Calculated properties

* bare α-Al2O3(0001), surface Al atom (bonded to 5 O; 0.7 Å below the adsorbate-free surface's top heavy atom) beside reacted SiF2 (split into Si (on O) and 2 × F (on Al)), coverage 0.73 per nm²: HSE06 ΔSCF on r2SCAN+rVV10 geometries (remark: its lab check passed, but had no case like this; other products may be lower) Al 2p3/2 relative binding energy (substrate line set to zero) 0.10 eV
* pristine NiAl (110) facet, surface Al atom (bonded to 6 Ni and 3 Al, and to Cl and W of the adsorbate; 0.1 Å above the adsorbate-free surface's top heavy atom) beside reacted WCl6 (split into Cl4W (on Al and Ni) and 2 × Cl (on Al and Ni)), at a coverage of 1.08/nm²: RPBE ΔSCF on r2SCAN+rVV10 geometries (remark: its lab check passed, but had no case like this; other products may be lower) Al 2p3/2 relative binding energy (substrate line set to zero) 0.47 eV